Calculated properties

rev-vdW-DF2 predicts that the reaction Hf(NH3)F3* → Hf(NH3)F2* + F* on Hf/N-terminated HfN(100) has a d(Hf–F) at the transition state for the bond being cleaved of 3.42 Å, an imaginary frequency of the transition state (magnitude, rigid slab) of 51 cm⁻¹, a q_ads(TS), net Bader charge of -0.90 e and a zero-point energy contribution to the forward activation barrier of 0.03 eV.